Crystal & Symmetry & System & Theory & Remark & Result \\
\hline
Zn$_{4}$HgCdSe$_{6}$ & P3m1, No. 156 & - & DFT-PBEsol & doubtful & Debye characteristic temperature from elastic data 219.0 K \\
Ag7Ni & C2/m & - & HISS & - & volume per atom 17 Å³/atom \\
TlCaSbCl6 & P312 & - & DFT (LDA) & doubtful: it relaxed to a cell whose proportions differ from the given one's by over 8% & ΔH$_{f}$ -1.6 eV atom⁻¹ \\
ZrReS4 & - & sheet & DFT (r2SCAN) & - & mean nearest-neighbour (NN) spacing 2.426 Å; distance between the outermost atomic planes 3.185 Å; unit-cell edge length b 5.842 Å; mean bond length between the Zr site and its 6 nearest neighbours 2.545 Å \\